First-principles data

formula & system & functional & remark & In 3d XPS binding energy shift vs. the mean over In atoms in the defect-free film [eV] \\
\hline
underdense amorphous InGaZnO4 of density 4.75 g/cm³ & In atom (with a share of the trapped electrons; neighbours O at 2.12, 2.17, 2.20 and 2.57 Å; nearest metal Ga at 2.95 Å; 1.68 Å from the defect) at an O vacancy (charge 0; the missing O was bonded to 1 In, 1 Ga and 1 Zn; nearest metals In at 1.7 Å, Ga at 1.7 Å, Zn at 2.4 Å, Ga at 3.0 Å and Zn at 3.7 Å) & HSE06 ΔSCF on r2SCAN geometries & not checked against measurements; a learned potential made the glass & -0.14 \\
amorphous In-Ga-Zn-O (In:Ga:Zn = 2:1:3) & In atom (neighbours O at 2.10, 2.12, 2.16, 2.26 and 2.31 Å; nearest metal Ga at 3.10 Å; 2.56 Å from the defect) at interstitial H (charge +1; as a hydroxyl; nearest metals Ga at 2.4 Å, In at 2.6 Å, In at 2.7 Å, In at 2.8 Å and In at 3.1 Å) & LAK ΔSCF on r2SCAN geometries & not checked against measurements; a learned potential made the glass; without the cell's charged background, about 0.2 eV higher per unit of positive charge & 0.57 \\